Crystal & Space group & Functional & Density of states within about 0.4 eV of the Fermi level [states/eV per atom] \\
\hline
GaZn$_{3}$N$_{4}$ & No. 215 & MS2 & 0.584 \\